DFT results

At the PET-OMAD-S (machine-learned potential) level, tetragonal LiInGa4Se8 in P-42m shows a shear modulus (Hill average) of 17.28 GPa, a Young's modulus (Hill average) of 44.07 GPa, an elastic constant C11 of 57.37 GPa, an elastic constant C12 of 40.49 GPa, an elastic constant C13 of 19.26 GPa and an elastic constant C33 of 37.88 GPa. According to MACE-MPA-0 (machine-learned potential), tetragonal Mo2CrPdN in P4/mmm has a shear modulus (Hill average) of 83.72 GPa, a Young's modulus (Hill average) of 225.2 GPa, an elastic constant C11 of 478.8 GPa, an elastic constant C12 of 152.0 GPa, an elastic constant C13 of 159.5 GPa and an elastic constant C33 of 315.3 GPa. According to r²SCAN, monoclinic AgAuSnO2 in C2/c has a shear modulus (Hill average) of 19.21 GPa, a Young's modulus (Hill average) of 52.32 GPa, a Poisson's ratio (Hill average) of 0.362, a longitudinal speed of sound in a polycrystal of 3.152 km/s and a transverse speed of sound in a polycrystal of 1.466 km/s. At the SevenNet-0 (machine-learned potential) level, trigonal CdCu7S5Se3 in P3m1 shows a shear modulus (Hill average) of 13.87 GPa, a Young's modulus (Hill average) of 39.11 GPa, an elastic constant C11 of 90.57 GPa, an elastic constant C12 of 64.31 GPa, an elastic constant C13 of 58.78 GPa and an elastic constant C33 of 103.9 GPa. At the GGA-PBEsol level, cubic LiTiRhSn in F-43m (cell parameters taken from LiZrRhSn) shows a shear modulus (Hill average) of 49.57 GPa, a Young's modulus (Hill average) of 126.4 GPa, an elastic constant C11 of 137.0 GPa, an elastic constant C12 of 71.70 GPa and an elastic constant C44 of 65.61 GPa. At the EAM (force field) level, hexagonal CoNiPd2 in P-6m2 shows a shear modulus (Hill average) of 50.01 GPa, a Young's modulus (Hill average) of 136.2 GPa, an elastic constant C11 of 253.3 GPa, an elastic constant C12 of 149.8 GPa, an elastic constant C13 of 108.4 GPa and an elastic constant C33 of 244.3 GPa. According to r²SCAN, orthorhombic Pb2SnS3 in Immm (relaxed from the Imm2 structure) has a shear modulus (Hill average) of 32.47 GPa, a Young's modulus (Hill average) of 82.04 GPa, a Poisson's ratio (Hill average) of 0.263, a longitudinal speed of sound in a polycrystal of 3.883 km/s and a transverse speed of sound in a polycrystal of 2.201 km/s. According to r²SCAN+rVV10, monoclinic HfSnPt2S8 in P2/m has a shear modulus (Hill average) of 26.93 GPa, a Young's modulus (Hill average) of 66.68 GPa and a Poisson's ratio (Hill average) of 0.238.